Computed values

Mn₅CaO₈ [C2, No. 5] was studied in DFT-r2SCAN, where its largest spin moment on one atom equals 4.450 μB.
MoTiSr₂O₆ [I4/m, No. 87] (+2% (110) biaxial strain, out-of-plane dimension fixed) was studied in DFT-HSE06, where its largest spin moment on one atom equals 0.919 μB.